hydroxylated wurtzite ZnO(101̄0) (OH_t 3.0 nm⁻², OH_br 3.0 nm⁻², H₂O 3.0 nm⁻²), Mo atom (in F6Mo; bonded to 6 F, and to O of the surface) of reacted MoF6 (turned into F6MoO (with O from the slab, on Zn)), coverage 0.75 per nm² by r²SCAN on r²SCAN+rVV10 geometries (remark: other products may be lower; less sure, as electrons probably drifted into a level that the hole pulls down) -> Bader atomic charge q(Mo) in the core-hole final state, hole charge counted 2.71 e, screening electrons gained by the adsorbate with the core hole (Bader count, which overstates charge transfer) 0.70